compound  system  functional  mean Sn-Cl bond length [Å]  mean Sn-S bond length [Å]  mean Sn-C bond length [Å]  shortest intermolecular H···H distance [Å]  minimum intermolecular C–H distance [Å]  minimum intermolecular S–C distance [Å]
solid Sn(C5H8NS2)(tBu)2Cl (C5H8NS2 has SMILES S=C([S-])N1CCCC1)  molecular crystal, P21/c, Z = 8 (primitive cell), ordered model of the disordered structure  rev-vdW-DF2  2.519  2.685  2.234  2.13  2.76  3.46